Computed values

crystal & space group & case & method & remark & result \\
\hline
Ti₆BSi₂ & #189 & neutral V_Ti defect (14-fold site), 27-atom supercell & LAK & - & density of states within about 0.4 eV of the Fermi level 0.750 states/eV per atom \\
W₃SnS₄Se₄ & #187 & - & rVV10 & - & density of states within about 0.4 eV of the Fermi level 0.248 states/eV per atom; highest zone-centre vibration of the computed cell 403.4 cm⁻¹ \\
hexagonal tungsten carbide & - & Bi_W defect, 1-in-18 replacement & DFT (PBEsol) & - & density of states within about 0.4 eV of the Fermi level 0.199 states/eV per atom \\
WC-type niobium nitride & - & Ta_Nb defect, 1-in-18 replacement & r2SCAN meta-GGA & - & density of states within about 0.4 eV of the Fermi level 0.119 states/eV per atom \\
MoW₂N₃ & #38 & neutral V_W defect (site 2 of 2), 30-atom supercell & DFT (PBEsol) & doubtful: the average over energy may be far from the value at the Fermi level itself, and can even change the other way & density of states within about 0.4 eV of the Fermi level 0.449 states/eV per atom \\
Rb₃As (rubidium arsenide) & #194 & S_As defect, 1-in-6 replacement & DFT (PBE) & - & density of states within about 0.4 eV of the Fermi level 0.146 states/eV per atom \\
eta2-CuAl & - & Zn_Cu defect (site 2 of 3), 10% Zn doping & optB88-vdW & - & density of states within about 0.4 eV of the Fermi level 0.220 states/eV per atom \\
MoN (molybdenum mononitride) & #194 & In_Mo defect (site 2 of 2), 1-in-16 replacement & DFT (PBE) & - & density of states within about 0.4 eV of the Fermi level 0.405 states/eV per atom \\
MoHfS₄ & #187 & - & DFT (PBE) & - & density of states within about 0.4 eV of the Fermi level 0.151 states/eV per atom \\
CdI2-type iron(II) iodide & - & Ag_Fe defect, 11.1% Ag doping & DFT (PBE) & - & density of states within about 0.4 eV of the Fermi level 0.899 states/eV per atom; spin polarisation near the Fermi level -79.75 %; net spin moment of the cell 32.99 μB; largest spin moment on one atom 3.340 μB \\
Ti2SiGe & C2/m & In substituting for Si, 14.3% In & r2SCAN meta-GGA & - & density of states within about 0.4 eV of the Fermi level 0.585 states/eV per atom \\
InTi₂N MAX phase & - & O_N defect, 1-in-8 replacement & DFT (PBE) & - & density of states within about 0.4 eV of the Fermi level 0.525 states/eV per atom \\
HfZr2Ti2N5 & C2/m & Ta substituting for Zr, 16.7% Ta & DFT (PBEsol) & - & density of states within about 0.4 eV of the Fermi level 0.379 states/eV per atom \\
CuS₂ (copper disulfide) & #205 & neutral Sᵢ defect, 24-atom supercell & DFT (PBE) & - & density of states within about 0.4 eV of the Fermi level 0.430 states/eV per atom \\
MoTaSe₃Te & #156 & - & r2SCAN meta-GGA & doubtful & density of states within about 0.4 eV of the Fermi level 0.407 states/eV per atom \\
TaN & P-6m2 & neutral B interstitial, under -2.4% of biaxial strain in the (0001) plane, 36-atom cell & r2SCAN meta-GGA & - & density of states within about 0.4 eV of the Fermi level 0.199 states/eV per atom \\
NiAl (nickel monoaluminide) & #166 & - & DFT (PBEsol) & - & density of states within about 0.4 eV of the Fermi level 0.489 states/eV per atom \\
WRuSi & P31m & - & DFT (PBEsol) & doubtful: the average over energy may be far from the value at the Fermi level itself, and can even change the other way & density of states within about 0.4 eV of the Fermi level 0.834 states/eV per atom \\
ordered AuAl₁.₂₅Ga₀.₇₅ & #215 & - & PBE+D3(BJ) & - & density of states within about 0.4 eV of the Fermi level 0.290 states/eV per atom \\
GeSi₆C₆Sn & #8 & neutral C_Si defect (site 2 of 6), 42-atom supercell & DFT (PBE) & - & density of states within about 0.4 eV of the Fermi level 0.113 states/eV per atom \\
Nb₂TiN₃ & #11 & Hf_Ti defect, 1-in-4 replacement & r2SCAN meta-GGA & - & density of states within about 0.4 eV of the Fermi level 0.363 states/eV per atom \\
CdSnHg2Te2S2 & P4/mmm & - & r2SCAN meta-GGA & - & density of states within about 0.4 eV of the Fermi level 0.246 states/eV per atom \\
WNbSe₄ & #164 & Cr_W defect, 1-in-6 replacement & r²SCAN+rVV10 & - & density of states within about 0.4 eV of the Fermi level 0.391 states/eV per atom \\
ZrNbO₄ & #123 & - & r2SCAN meta-GGA & doubtful & density of states within about 0.4 eV of the Fermi level 0.547 states/eV per atom \\
antifluorite diiridium phosphide & - & neutral V_Ir defect, 24-atom supercell & r2SCAN meta-GGA & - & density of states within about 0.4 eV of the Fermi level 0.393 states/eV per atom \\
C15 Mo₂Zr & #227 & - & DFT (PBEsol) & - & density of states within about 0.4 eV of the Fermi level 0.620 states/eV per atom \\
RhAl3 & Pm-3m & Si substituting for Al, 1 in 24 & DFT (PBE) & - & density of states within about 0.4 eV of the Fermi level 0.330 states/eV per atom \\
Zr₄Hf₄C₃N₅ & #1 & - & DFT (PBE) & - & density of states within about 0.4 eV of the Fermi level 0.259 states/eV per atom \\
CuBa₂HgO₄ & #123 & - & DFT (PBEsol) & - & density of states within about 0.4 eV of the Fermi level 0.091 states/eV per atom \\
Hf₂CN & #166 & W_Hf defect, 1-in-14 replacement & r2SCAN meta-GGA & - & density of states within about 0.4 eV of the Fermi level 0.195 states/eV per atom \\
MoW₂TaS₈ & #25 & As_S defect (next to 2 Ta and 1 W), 1-in-16 replacement & GFN1-xTB (tight binding) & - & density of states within about 0.4 eV of the Fermi level 0.272 states/eV per atom \\
Mg₁₄SiBi & #38 & - & r2SCAN meta-GGA & - & density of states within about 0.4 eV of the Fermi level 0.426 states/eV per atom \\